Calculated properties

Within r2SCAN, CuV4S8 (F-43m) is found to have a bulk modulus of 78 GPa. MnK$_2$Br$_6$ (P2$_1$/c) was studied in r²SCAN+U+rVV10, where its energy above hull equals 45 meV/atom and its density equals 3.87 g/cm³. Ga$_5$PtLa$_3$O$_{14}$ (P321) was studied in r2SCAN, where its electron mass (in the ab plane) equals 33 m_e and its electron mass (along c) equals 2.0 m_e. KHBr (C2/m) was studied in r²SCAN+rVV10, where its mean Bader basin volume (K) equals 22.5 Å³, its mean Bader basin volume (H) equals 9.6 Å³ and its mean Bader basin volume (Br) equals 47.0 Å³. Ga$_2$Cu$_2$Hf (I4/mmm) was studied in r2SCAN, where its permittivity at 633 nm (ε1) equals 0.67 and its permittivity at 633 nm (ε2) equals 14. Within r2SCAN, Ta6FeGa2 (P-62m) is found to have a mean Bader basin volume (Ta) of 16.4 Å³, a mean Bader basin volume (Fe) of 15.1 Å³ and a mean Bader basin volume (Ga) of 17.2 Å³. PtZr$_3$S (Cmcm) was studied in r2SCAN, where its interband ε2 (0.5 eV) equals 62, its interband ε2 (0.75 eV) equals 46, its interband ε2 (1 eV) equals 31, its interband ε2 (1.25 eV) equals 27, its interband ε2 (1.5 eV) equals 30 and its interband ε2 (2 eV) equals 22. Ga$_2$CaBa (Cmcm) was studied in r2SCAN, where its states at the Fermi level per eV per atom of its element (Ba 5d) equals 0.41, its states at the Fermi level per eV per atom of its element (Ca 3d) equals 0.16, its states at the Fermi level per eV per atom of its element (Ga 4s) equals 0.002 and its states at the Fermi level per eV per atom of its element (Ga 4p) equals 0.16.